DFT results

- FeTaS4 in P-6m2, +1.5% biaxial strain in the (0001) plane: PBE+D3(BJ) volume 17.7 Å³/atom
- monoclinic SnSi2Se6 in C2: PW91 (remark: doubtful: it includes the strain energy of another functional's geometry) formation energy -0.30 eV/atom